Simulation summary

polar orthorhombic (Pca21) HfO2 with Nd on 6.25% of the cation sites and compensating vacancies on 1.56% of the O sites ((111) film at -2% biaxial strain, one quasi-random Hf30Nd2O63 cell, uniform polarization reversal with the polar and spacer layers swapping roles) was studied in GGA-PBEsol (remark: not checked against measurements), where its polarization reversal barrier equals 59.0 meV per formula unit, its energy difference between the reversed and initial states at fixed dopant positions equals 25.1 meV per formula unit and its ferroelectric polarization Ps along c, half of the total reversal 2P_s equals 51.8 μC/cm². Carbon incorporated on the boron sublattice neighboring carbon incorporated on the nitrogen sublattice in zinc-blende boron nitride (charge 0, atom: B with 3 N at 1.57 to 1.58 Å and 1 C at 1.58 Å, 1.6 Å from the defect) was studied in r²SCAN ΔSCF (remark: such values missed their lab check, which had only other elements), where its ΔEB(B 1s) relative to the perfect crystal equals -1.16 eV, its initial-state contribution to the B 1s core-level shift relative to the perfect crystal equals -1.03 eV and its ΔEB(B 1s) due to final-state effects (vs. the pristine host) equals -0.13 eV. H-decorated P_Si near the (001) Si–HfO2 interface (in the silicon, 8.5 Å away from interface 1 with HfO2, top (001) face) was studied in HSE (remark: one site in one model; this method missed its lab check), where its isotropic P-31 hyperfine coupling of the atom with the most spin at charge state +1 equals 423.4 MHz. One impact of a neutral 25 eV He atom on bare W(100) (incident along the normal, on a line that passes 1.63 Å from W at the top and 1.06 Å from W 1.5 Å below the top, slab at 0 K) was studied in r²SCAN molecular dynamics (remark: not checked against measurements; a longer run might end differently; the slab is thin for this impact; one trajectory, not a mean), where its relaxed depth of the He that stays, relative to the highest host atom, positive downward equals 8.4 Å, its distance from the He that stays to the nearest W atom (after relaxing) equals 1.85 Å and its number of ruptured slab bonds left unhealed between the remaining atoms after relaxation equals 0.00. Within rev-vdW-DF2, the reaction Ir(cod)(Cp)* + O* → Ir(cyclo[CH2CH2CHCHCH2CHCHCH])(Cp)* + OH* on Ir(100) (cod: 1,5-cyclooctadiene) (remark: this method missed its lab check) is found to have a barrier height from the separately adsorbed reactants of 1.51 eV. the aqueous reaction HF + H7FO6Si5 (SMILES F[Si]12O[SiH2]O[SiH](O[SiH2]O1)O[SiH2]O2) → H8F2O6Si5 (SMILES O[SiH2]O[SiH]1O[SiH2]O[Si](F)(F)O[SiH2]O1) (undissociated species, c = 1 mol/L, pure H2O as implicit solvent only) was studied in r²SCAN-D4/SMD//B3LYP-D4 (remark: checked against only a few measurements; the continuum hydrates HF too weakly), where its ΔG of reaction (25 °C) equals -17.0 kJ mol⁻¹. The phosphorus self-interstitial in 3C-gallium monophosphide (charge -1, C2 symmetry, local vibrational mode: the 3rd highest of 4 found about its light atoms, in a phonon gap) was studied in r²SCAN, where its E_kin(atom)/E_kin(mode) for one P at 2.12 Å from the defect P equals 0.28, its KE(defect P)/KE(mode) equals 0.25, its fractional contribution of a nearby gallium atom to the kinetic energy of the mode (greater of 2 such contributions) equals 0.10, its fraction of the mode's kinetic energy on a Ga atom 2.29 Å from the defect's P atom equals 0.09, its fraction of the mode's kinetic energy on a nearby Ga atom (smaller contribution of 2 such atoms) equals 0.06 and its fraction of the mode's kinetic energy on a Ga atom 2.24 Å from the defect's P atom equals 0.05. Within RPBE//rev-vdW-DF2, the elementary step *TiF4 + *Si → *TiF3 + *SiF on the Si–Ti-terminated (0001) surface of Ti5Si3 (remark: this method puts whole depositions too far uphill; the program warned about an electronic state) is found to have a reaction energy with each species adsorbed separately of -0.23 eV. Within r²SCAN ΔSCF on r²SCAN+rVV10 geometries, an N atom (in C6H18N3Zr; bonded to 2 C and Zr, and to Si of the surface) of reacted Zr(NMe2)4 (split into C6H18FN3Zr (with F from the slab, on O and Si) and C2H6N (on Si)) on α-cristobalite SiO2(101) with 4.9 F per nm² (coverage 0.61 per nm²) (remark: not checked against measurements; other products may be lower) is found to have a N 1s core-level shift relative to N bonded to 2 C and Zr in gas-phase Zr(NMe2)4 of 2.30 eV, an initial-state component of the N 1s chemical shift with respect to nitrogen bonded to 2 C and one Zr in gaseous tetrakis(dimethylamino)zirconium of 2.69 eV and a final-state (screening) part of the N 1s shift relative to N bonded to 2 C and Zr in gaseous Zr(NMe2)4 of -0.39 eV. Within RPBE//rev-vdW-DF2, CHOH on Rh(111) in the presence of preadsorbed Cp (1.3 × 10¹⁴ cm⁻²) (surface cell area 1.57 nm²) (remark: the same calculation in rev-vdW-DF2 missed its lab check on clean surfaces; the clean surface's cell may differ in width) is found to have a change in adsorption energy relative to the clean surface (positive = weaker binding) of 0.02 eV. Within HSE06-D3(BJ)//r²SCAN+rVV10, the etch step (*N)2(*NH)SiF + HF(g) → (*N)2SiF2···*NH2 (HF adding across the Si-N back bond (to *NH)) on a-Si3N4 slab carrying 4.3 F and 4.3 NH per nm² of surface (reacting Si (pre-reaction bonds Si–F 1.59, Si–N 1.69/1.80/1.84 Å), 1.16 nm² slab cell) (remark: not checked against measurements; one patch of a glass that a learned potential made; one site of one small amorphous model; the surface is metastable, as it has a lower form) is found to have an E_ads = E(surface + reactant) − E(surface) − E(reactant) of -0.47 eV. Within r²SCAN on HSE06 geometries, Zn on Al's site next to Zr on Al's site in wurtzite AlN (P63mc) (charge +1, spin 1/2, about Cs symmetry, nucleus: N with 3 Al at 1.85 to 1.88 Å and 1 Zn at 1.96 Å, 3.3 Å from the atom with the most spin, mean of 2 alike) is found to have a ¹⁴N quadrupole coupling constant e²qQ/h of 1.11 MHz and a N↑ − N↓ in the atom's Voronoi cell of 0.062 electrons. Within RPBE-D3(0) on r²SCAN+rVV10 geometries, one B atom on free-standing monolayer h-BN with a four-atom hole (one B and its three neighbours) (remark: r2SCAN+rVV10 missed the one such barrier measured; bonds of the sheet break open; changing places with one of the sheet's atoms may be far easier; partly strain, at r2SCAN+rVV10's lattice constant) is found to have an energy at the permeation saddle point (free-atom limit taken as zero) of -2.95 eV and an energy at the transition state for passing through, with respect to adsorption on the pristine sheet of -2.38 eV. V_Si near the interface of SiO2 on the 4H polytype of SiC, (11-20) face (on the 4H-SiC side, 3.8 Å from interface 1, site with 4 C nearest neighbors) was studied in HSE (remark: one site in one model; this method missed its lab check), where its E_vert(-1 → -2) − EV in 4H-SiC equals 2.82 eV, its ionic relaxation energy in charge state -2 after a vertical transition from charge state -1 equals 0.42 eV, its E_vert(-2 → -1) − EV in 4H-SiC equals 2.02 eV, its ionic relaxation energy in charge state -1 after a vertical transition from charge state -2 equals 0.39 eV and its ΔQ = (Σ mi ΔR_i²)^½ between charge states -1 and -2 equals 1.1 amu^½ Å. the bilayer with ZrSe2 below and ZrSSe above, AbC BaC stacking, ZrSSe layered S-Zr-Se from the bottom (anion positions in capital letters, lowest plane first, strained to remove the lattice mismatch) was studied in optB86b-vdW (remark: not checked against measurements), where its E_VBM − E_vac (top side) equals -5.712 eV and its energy of the conduction band bottom with the top-side vacuum level set to zero equals -5.408 eV. As on Si's site near the interface of SiO2 on Si(001) (model 3) (at a depth of 1.6 Å in amorphous SiO2 from interface 2, 4-fold coordinated by O) was studied in TASK (remark: one site in one model; shallow levels aren't counted), where its thermodynamically stable charge state with the Fermi level at the Si valence band maximum equals 1 e and its stable charge state at the Si CBM equals -1 e. O_i diffusion in molybdenum monophosphide (No. 187) (along the slowest axis, only weakly anisotropic) was studied in RPBE + harmonic transition-state theory on rescaled r²SCAN geometries and vibrations (remark: not checked against measurements), where its log10 of the diffusion coefficient in m²/s at 100 °C equals -34.3, its log10 of the diffusion coefficient in m²/s at 400 °C equals -21.5, its log10 of the diffusion coefficient in m²/s at 800 °C equals -15.6, its Arrhenius activation energy Ea of diffusion at 400 °C equals 2.12 eV and its log₁₀[D₀/(m² s⁻¹)] at 400 °C equals -5.6. The band of the antisymmetric deformation of SiH3 bonded to Ge (4 modes per cell) at the reacting site after the step Si2H6(g) → SiH3* + SiH3* (at two bonded surface atoms (bare Ge and bare Ge)) on otherwise hydrogen-covered silicon (110) face (cell area 1.3 nm²) was studied in r²SCAN+rVV10 (remark: not checked against measurements; the product may have lower forms), where its infrared intensity per cell for polarization perpendicular to the surface equals 4.6 km/mol. Within r²SCAN+rVV10//rev-vdW-DF2, N(CH3)2-precovered Mo(110) (4.5 N(CH3)2 per nm²) with adsorbed (CH3)2NNH2 (surface cell area 1.12 nm²) (remark: the same calculation in rev-vdW-DF2 missed its lab check on clean surfaces; the layer rearranges into a higher form than its reference, and a lower one may exist) is found to have a chemisorption or physisorption energy (negative if bound) of -0.59 eV and a change in adsorption energy relative to the clean surface (positive = weaker binding) of 1.39 eV. Within ωB97M-V/SMD//B3LYP-D4, the aqueous cleavage of the Zr-O bond of ZrF3-OZr(OH)3 (a cluster model of ZrO2) by H2O2 (keeping its O-O bond) (3 further explicit waters, etchant at 1 mol/L, a path on which the metal first binds the new group) (remark: this method missed its lab check; in ωB97M-V/SMD it lies below a neighboring minimum, so is no barrier from that side; includes the metal's uptake of water; the metal may hold too few waters; forms with a further bridge, which can be much lower, were left out) is found to have a ΔG‡ for H transfer via TS3 measured from the separated reactants at 25 °C of -113.7 kJ mol⁻¹. TS-2 of aqueous HF2⁻ attack cleaving the Si–Si bond in SiH(SiH3)2-SiH3, a silicon cluster model (2 further explicit waters, etchant at 1 mol/L, associative path; at this point: Si-Si breaks) was studied in ωB97M-V/SMD//B3LYP-D4, where its WBI(Si–Si_leaving) equals 0.58, its q_IAO(central Si) equals 0.46 e and its IAO-derived partial atomic charge on the Si being displaced equals -0.01 e. the reactant complex of the gas-phase ligand exchange GaH2F + AlH3 → GaH3 + AlH2F (singlet) was studied in r²SCAN-D4//ωB97X-D3(BJ) (remark: not checked against measurements), where its 298 K enthalpy referenced to the isolated reactants equals -117.0 kJ mol⁻¹. GaAs (F-43m) with a substitutional yttrium concentration of 1.4×10²¹ cm⁻³ (6.25% of the gallium sublattice) (without spin-orbit coupling, periodic arrangement of neutral dopant atoms, undoped bulk r2SCAN cell dimensions) was studied in TASK on r²SCAN geometries (remark: not checked against measurements), where its energy of the L valley above the CBM (undoped) equals 0.340 eV and its dopant-induced change in the L-valley offset from the conduction band edge equals -0.068 eV. Within ωB97M-V//ωB97X-D3(BJ), the gas-phase dissociative electron attachment e⁻ + PdF(hfac) → Pd(hfac) + F⁻ (hfac: hexafluoroacetylacetonato) (remark: not checked against measurements) is found to have a thermochemical threshold Eth(0 K) of -0.24 eV.